Compound	Case	Functional	Remark	Result
V_N near the HfO2/GaN(0001) interface	4.1 Å into the GaN from interface 1, the Ga face, (0001), of GaN against HfO2, at a site bonded to 4 Ga, Fermi level at the VBM of GaN, against N2 molecules	DFT-r2SCAN	one site in one model; not checked against measurements	formation energy (charge +3) 1.77 eV; formation energy (charge +2) 1.84 eV; formation energy (charge +1) 1.82 eV; formation energy (charge 0) 4.18 eV; formation energy (charge -1) 6.62 eV
SiH2Cl adsorbed on the CH2CHCH2-precovered (3.4 nm⁻²), Co/Si-terminated CoSi(100) surface	surface cell area 1.17 nm²	optB88-vdW//rev-vdW-DF2	the same calculation in rev-vdW-DF2 missed its lab check on clean surfaces; the layer rearranges into a higher form than its reference, and a lower one may exist	formation energy (against SiH4(g), HCl(g) and H2(g)) -1.87 eV; change in adsorption energy from the clean surface (positive if weaker) 0.25 eV
Ga interstitial at the a-SiO2/a-InGaZnO4 interface, structural model 2	0.9 Å into the amorphous InGaZnO4 from interface 2, bonded to 5 O at charge +3, bonded to 3 O + 1 Si at charge +1, Fermi level at the VBM of amorphous InGaZnO4, against α-Ga	DFT-HSE06	one site in one model; not converged with the cell's size; its depth differs with its charge; a hybrid's energy for a metal is a doubtful reference; not checked against measurements	formation energy (charge +2) -3.12 eV
interstitial H in amorphous In-Nb oxide (In:Nb = 5:1)	mean over sites, Fermi level at the conduction band minimum, against ½H2	DFT-r2SCAN	a learned potential made the glass; not checked against measurements; single trapped electrons weren't searched, and may be lower in hybrids	formation energy (charge +1) -0.79 eV; formation energy (charge -1, counting only the hydride at -1) 1.10 eV